Compound & Case & Method & Relative energy ΔE$_{LDA}$ with respect to the trial's reported lower-energy structure [meV per atom] \\
\hline
B2 cesium auride & compare: structure & LDA against the same structure relaxed again & 61 \\